Computed values

1. tetragonal ScTi4Mn2 in I4/mmm, No. 139, (001) face: r2SCAN E_surf 1.88 J/m²
2. hexagonal Mn3Ge in P63/mmc, No. 194, (0001) face: r2SCAN E_surf 1.26 J/m²
3. monoclinic Ba8Mn8O21 in C2, No. 5, (001) face: r2SCAN E_surf 1.08 J/m²
4. NiTe3O8 in Ia-3, (301) surface, no spin: r2SCAN+rVV10 (remark: may be polar) E_surf 1.09 J/m²